compound; symmetry; method; result
KNb(BO₃)₂; R-3; r2SCAN+rVV10; net spin moment 0.0 Bohr magnetons per atom
(110) BaMo₄P₄ surface; Cmmm; PBE; WF 4.0 eV